Computed values

Calculations on 6H-perovskite Ba3BiIr2O9 with r²SCAN yield an EFG asymmetry parameter η at the Bi site of 0.23, an electric field gradient Vzz at Ir of 30.7 ×10²¹ V/m² and an EFG asymmetry parameter η at the Ir site of 0.64.
With r²SCAN, we obtain for Sr2CuAuP2 (strontium copper gold phosphide) (space group P-6m2) an electric field gradient Vzz at Au of 61.4 ×10²¹ V/m², an EFG asymmetry parameter η at the Au site of 0.00, an Au quadrupolar coupling magnitude of 812 MHz and a highest-frequency Au NQR line of 406 MHz.
Calculations on K2Ni(CO3)2·4H2O (space group P2_1/c) (at 300 K) with r2SCAN+U+rVV10 yield a percent 4-phonon contribution to τ⁻¹ of heat-carrying phonons of 10 and a Wigner coherence term as a percentage of total κL of 36.
With r2SCAN + SOC, we obtain for the Fe-Pt compound FePt3 (space group P6_3/mmc) a m_orb(Fe) for M ∥ c of 0.083 μB, a m_orb(Pt) for M ∥ c of 0.105 μB, a Fe orbital moment for magnetization along the a axis of 0.093 μB and a Pt orbital moment for magnetization along the a axis of 0.099 μB.
With r²SCAN, we obtain for the Y-Rh-Au-In compound Y3RhAu2In3 (space group P-62m) an electric field gradient Vzz at Au of 27.4 ×10²¹ V/m² and an EFG asymmetry parameter η at the Au site of 0.00.
Calculations on Bi2V3(PO4)6 (space group P1) with r2SCAN+U shifted to the HSE06 gap yield a photon energy at which the direct absorption coefficient reaches 10 μm⁻¹ of 3.74 eV.
Calculations on Ba on the Cs site in CsOH·2H2O (space group Pca2_1) (site 4a at 0.15 0.4 0.39, in the growth that favours it most) with r2SCAN with HSE06 band edges (remark: further charges may be stable) yield a formation energy for EF in the middle of the band gap of 0.64 eV.
With r²SCAN, we obtain for the Mg-Au-Zn-Ga compound MgAu2Zn2Ga2 (space group C2/m) an EFG asymmetry parameter η at the Mg site of 0.33, an electric field gradient Vzz at Au of 9.60 ×10²¹ V/m² and an EFG asymmetry parameter η at the Au site of 0.01.
Calculations on CdIn4P4Se (space group R3m) with HSE06 + SOC yield a thermoelectric power of the undoped crystal parallel to the a axis at 600 K of -719 μV/K and an intrinsic Scc(600 K) of -1022 μV/K.
With DD-RSH-CAM, we obtain for Mo on the vanadium site in brannerite-type CdV2O6 (remark: further charges may be stable) a donor level (0/+) below Ec of 1.84 eV.
With r2SCAN+rVV10, we obtain for Ga2Te2S (space group Cc) a √⟨u²⟩ per Cartesian component for Ga at 0 K of 0.046 Å, a √⟨u²⟩ per Cartesian component for Te at 0 K of 0.043 Å and a √⟨u²⟩ per Cartesian component for S at 0 K of 0.054 Å.
Calculations on Ga2TeSeS (space group Cc) with r2SCAN+rVV10 yield a √⟨u²⟩ per Cartesian component for Ga at 298 K of 0.110 Å, a √⟨u²⟩ per Cartesian component for Se at 298 K of 0.136 Å and a √⟨u²⟩ per Cartesian component for S at 298 K of 0.107 Å.